Simulation summary

Ca$_2$GeS$_4$ (P2$_1$/m) (-2.4% [001] uniaxial strain) was studied in hybrid DFT (HSE06), where its longest center-to-vertex distance in the Ca coordination polyhedron equals 2.961 Å and its strain averaged over the two transverse directions equals 0.652 %. Within hybrid DFT (HSE06), Ca$_5$MgTe$_5$S (Cm) ((100) in-plane biaxial strain of +1.5%) is found to have a longest center-to-vertex distance in the Ca coordination polyhedron of 3.344 Å and a strain component in the direction normal to (100) of -1.066 %. Ca$_2$Pd$_2$Zn (Immm) was studied in DFT (r2SCAN), where its longest center-to-vertex distance in the Ca coordination polyhedron equals 3.678 Å. Within DFT (r2SCAN), SrCaMg$_2$Zn$_2$Ge$_4$ (C222) is found to have a longest center-to-vertex distance in the Ca coordination polyhedron of 3.528 Å. Ca$_2$Pt$_2$GaSn$_3$ (Cm) (at p = 1.5 GPa) was studied in DFT (r2SCAN), where its longest center-to-vertex distance in the Ca coordination polyhedron equals 3.827 Å and its volumetric strain equals -2.097 %. Within DFT (r2SCAN), Ca2CuO3 (Immm) (at 15 GPa) is found to have a longest center-to-vertex distance in the Ca coordination polyhedron of 2.407 Å and a volumetric strain of -9.637 %.